Computed values

ScCuS2 [P3m1], Cl_S center, site 1a at 0 0 0.62
functional: HSE06
transition level above valence band (+1/0): 1.86 eV
transition level below conduction band (+1/0): 0.04 eV

15R-SiC, V_C center, site 3a at 0 0 0.32, in the growth that favours it most
functional: r2SCAN with HSE06 band edges
formation energy with Fermi level in mid gap: 3.58 eV

(110)-oriented Sc3SbO7 surface [C222_1], terminated by half a plane of O, with O, O, 2 Sc, 2 Sc, O, O, 2 O and 2 O beneath, from the bulk band edges
functional: r2SCAN
electron affinity: 3.04 eV

Ir4Sr7O19 [P-1]
functional: r2SCAN
energy above hull: 0.0 meV/atom
cohesive energy: 5.16 eV/atom
density: 7.13 g/cm³
formation energy with spin-orbit coupling: -1.999 eV/atom

chalcopyrite ZnSiP2, P_Zn center
functional: HSE06
transition level above valence band (0/-1): 1.56 eV
transition level below conduction band (0/-1): 0.43 eV

ZnO [P63mc], Li migration by the vacancy mechanism, wurtzite, on Zn's site, paired with a vacancy of Zn, charge -3
functional: r2SCAN
remark: The guest and the vacancy have formal charges of one sign, so they may repel, and be kept together only by the definition
migration barrier (within the (0 0 1) plane): 1.05 eV
top of the highest hop in which the guest moves: 1.02 eV
upper bound on the migration barrier (in all three dimensions): 1.18 eV

B-Nb2O5 [C2/c], S_O center, site 8f at 0.11 0.45 0.97
functional: DD-RSH-CAM
remark: further charges may be stable
transition level above valence band (+4/0): 3.37 eV
transition level below conduction band (+4/0): 1.54 eV

Al3BC3 [P6_3cm], H_i center, in the growth that favours it most
functional: r2SCAN with HSE06 band edges
remark: further charges may be stable
formation energy with Fermi level in mid gap: 1.69 eV